Simulation summary

DFT (r2SCAN) predicts that Ni replacing Pt (Ni_Pt) (12-fold site) in Pt5Sn2 [P4/mmm] (site fraction 1/20) has a unit-cell parameter a of 4.013 Å, a c of 7.567 Å, an average distance from the dopant site to its 12 nearest neighbors of 2.787 Å and a relative change in mean atomic volume of -0.847 %.